DFT results

| compound | case | functional | remark | E_TS relative to the gas-phase reactant [eV] |
|---|---|---|---|---|
| breakdown of SiH(CH3)3* into SiH(CH3)2* and CH3* on an Ru(0001) surface carrying a preadsorbed Si layer of 11.8 atoms per nm² | supercell area of 1.02 nm² | rev-vdW-DF2 | this method missed its lab check on clean surfaces' barriers; the barrier may be too high, as the path starts above the reactants' lowest state; counts from the reactant's rearranged layer; the top may be too high, as its layer is in a higher form than the reactant's | 0.83 |